Simulation summary

crystal; space group; case; theory; remark; result
Hf3Zr3Zn2O2; #8; -; vdW-DF3-opt2; -; "density of states within about 0.4 eV of the Fermi energy 0.672 states/eV per atom; mixing enthalpy with respect to Cmcm Zr3ZnO and Cmcm Hf3ZnO 0.736 meV per atom"
HgZn2S3; Imm2; (100) surface, 7.8 Å film; HSE06; -; IP 6.57 eV
Zr2TiTe6; C2/m; sheet, 2 layers; r2SCAN+rVV10; -; density of states within about 0.2 eV of the Fermi energy 0.282 states/eV per atom
D03 Fe3Ga; Fm-3m; Mg substituting for Ga, 1 in 8; PET-OMat-S (machine-learned potential); -; substitution energy E_sub 1.25 eV
(110)-oriented Co2PdNi2 surface; #139; 5.4 Å thick film; HSE06; doubtful: it includes the strain energy of another functional's geometry; surface formation energy 1.37 J/m2
monazite-type LaVO4; -; Lu-for-La substitution, substituted fraction x = 1/4; PBEsol+DMFT; -; "maximum dynamically screened moment of a d shell in the paramagnetic state 0.042 Bohr magnetons; maximum instantaneous local moment of a d shell 1.477 Bohr magnetons"
Ru4Ni3; -; film, in (100) orientation,, ~8 Å thick ({221} of the parent cubic lattice), outermost Ru replaced by Fe; r2SCAN; -; calculated electronic band gap 0.00 eV
TiRhP; F-43m; -; HSE06; -; "polycrystalline longitudinal sound velocity 6.654 km s⁻¹; S-wave velocity of the polycrystalline material 3.274 km s⁻¹; ΘD (elastic) 440.0 K"